First-principles data

Lu3Mg2GaHf2O12 [I41/acd]
functional: r²SCAN
net magnetic moment: 0.00 μB per atom

carborundum [P63/mmc, hexagonal]
functional: r²SCAN
net magnetic moment: 0.00 μB per atom

CoPt [C2/m, monoclinic]
functional: r²SCAN
net magnetic moment: 1.19 μB per atom
lab value: CoPt (CuAu type, P4/mmm): saturation moment per atom = 1 μB (0 K, ordered state)

Au3Y [I4/mmm, tetragonal]
functional: r²SCAN
net magnetic moment: 0.00 μB per atom

N17V16 [P1, triclinic]
functional: r²SCAN
remark: the magnetic order is undecided
net magnetic moment: 0.02 μB per atom

K24Mo11O45 [P1, triclinic]
functional: r²SCAN
net magnetic moment: 0.00 μB per atom

CsPa3O8 [R-3m]
functional: r2SCAN+rVV10
net magnetic moment: 0.00 μB per atom

BiO3Y3 [C2/m, monoclinic]
functional: r²SCAN
net magnetic moment: 0.00 μB per atom

N5Y6 [C2/m, monoclinic]
functional: r2SCAN+rVV10
net magnetic moment: 0.00 μB per atom

Ag3As2Cs7I6K2 [R-3m, rhombohedral]
functional: r2SCAN+rVV10
net magnetic moment: 0.00 μB per atom

ThNTe [P4/nmm]
functional: r²SCAN
net magnetic moment: 0.00 μB per atom

AgBa2CsF2Hg2Se2Te2 [Cm, monoclinic]
functional: r2SCAN+rVV10
net magnetic moment: 0.00 μB per atom